Simulation summary

- Mo4NiP (P4/mcc): PBE atomic volume 14 A^3/atom